First-principles data

polar orthorhombic (Pca21) HfO2 with Mg on 6.25% of the cation sites and compensating vacancies on 3.12% of the O sites, Hf30Mg2O62 SQS (one configuration), (111) film strained biaxially by 0%, collective polarization reversal, o-t-o path | r2SCAN+rVV10 (remark: the tetragonal structure is distorted) | volume per cation site (TS): 32.97 Å^3 | computed energy band gap (at the transition state): 4.7 eV